amorphous InGaZnO4, O atom (bonded to 1 Ga and 3 Zn; to 2 In, 1 Ga and 1 Zn without the defect; 3.64 Å from the defect) at an O vacancy holding one H (charge +1; as H on metal; the missing O was bonded to 1 Ga and 2 Zn; nearest metals Zn at 1.9 Å, Zn at 2.1 Å, Ga at 2.1 Å, Zn at 2.8 Å and In at 3.3 Å)
functional: DFT (r2SCAN)
remark: not checked against measurements; a learned potential made the glass; includes a lasting rearrangement of the glass; without the cell's charged background, about 0.2 eV higher per unit of positive charge; with the core hole its sign may differ
initial-state O 1s binding energy relative to the average for oxygen in the defect-free film: 0.23 eV
O 1s BE shift (initial state only, same atom, defective minus pristine): -0.38 eV

amorphous Ga2O3, O vacancy holding one H (charge 0; as H on metal; the missing O was bonded to 3 Ga; nearest metals Ga at 1.8 Å, Ga at 1.8 Å, Ga at 1.9 Å, Ga at 3.1 Å and Ga at 3.7 Å)
functional: DFT (r2SCAN)
remark: not checked against measurements; a learned potential made the glass; this form is never the stable one in HSE06
rms width of the whole ESR spectrum from In, Ga and H hyperfine coupling: 99.7 mT
second-moment width √M2 of the full In, Ga and H ESR hyperfine envelope omitting the nucleus with the largest share of M2: 10.7 mT
spin-density participation ratio normalised to a cell of about 180 atoms: 0.029